Task: estimate the transition-state theory on optB88-vdW//r²SCAN+rVV10 result for the reaction O-H* + Ru(EtCp)(NC4H4) → O-Ru(EtCp)* + pyrrole (Ru(EtCp)(NC4H4) = (ethylcyclopentadienyl)(pyrrolyl)ruthenium) at a full inhibitor layer of acetic acid (bound by AcOH + OH* → C2H3O2* + H2O; 3.4 per nm²), less one molecule per cell, on amorphous SiO2 film surface with an areal OH density of 4.1/nm² (1.45 nm² surface unit cell, gas-phase pressure of 10 Pa) (remark: not checked against measurements; one patch of a glass that a learned potential made; the slab has a lower form; with estimated vibrations).
Answer: Arrhenius activation energy of the reaction from the adsorbed state (250 °C) 1.25 eV, log10 of the rate constant of the reaction from the adsorbed state in s⁻¹ (250 °C) 0.1, log10 of the reverse rate constant in s⁻¹ (250 °C) 9.7, Arrhenius activation energy of desorption of the gaseous product (250 °C) 0.59 eV, log10 of the rate constant of desorption of the gaseous product in s⁻¹ (250 °C) 12.0 and log10 of the reaction probability per collision (250 °C) -6.4